NbPd₄Pt₄ (I4/mmm, no. 139) | MS2 | calculated density 16.05 g/cm3 | DOS at the Fermi level 0.99 per eV per atom
ordered Cd₀.₂₅Zn₀.₇₅O (P3m1, no. 156) | DFT-r2SCAN | net magnetic moment μ 0.00 Bohr magnetons per atom
MoFeSi (Pnma, no. 62) | DFT-r2SCAN | V/N 13.1 Å3/atom
BiSc₃S₆ (P2₁/m, no. 11) | DFT-r2SCAN | calculated density 4.24 g/cm3 | energy relative to competing phases 47 meV per atom | cohesive energy per atom 4.92 eV/atom
Mg₈Hg₁₆CSe₁₆S₈ (P1, no. 1), non-spin-polarized | r2SCAN+rVV10 | computed E_g (direct) 0.74 eV
Sc₆Cu₂O (103̄) (P2₁/c, no. 14) | DFT-r2SCAN | work function 3.61 eV
SrMg₆In₂ (113) (P4/mmm, no. 123) | DFT-r2SCAN | E_surf 0.70 J/m2
népouite (nickel silicate hydroxide) (P31m, no. 157), (101̄2) slab | r2SCAN+U+rVV10 (remark: perhaps lowered by a distortion) | E_surf 1.06 J/m2
Pt2Mo-type MoNi₂ (013), slab: large | RPBE | DFT-RPBE adsorption energy E_ads of H -0.71 eV | DFT-RPBE adsorption energy E_ads of S -2.481 eV | DFT-RPBE ΔΔE_ads(H − S) 1.78 eV
Ti₃Te₂ (I4/mmm, no. 139) | DFT-r2SCAN | modulus of rigidity 25 GPa | elastic modulus (E) 62 GPa
CdZnGe₂Sb₄ (I4̄, no. 82) | r2SCAN+rVV10 | modulus of rigidity 27 GPa | elastic modulus (E) 69 GPa
Ag₂CdSiSe₃S (Cm, no. 8), zinc-for-silicon substitution (Zn_Si) | the study of a defect in HSE06 (with r2SCAN+rVV10's lattice and size correction) | E_A − E_VBM of the defect (HSE06) 0.52 eV | HSE06 depth of the defect's deepest level from the nearer band edge 0.58 eV